Calculations on MgCd3HgSeTe4 in P1 with PBEsol+D3 yield an energy of mixing from Cd4HgSeTe4 and Mg4HgSeTe4 in the I-4 structure of 1.389 meV/atom.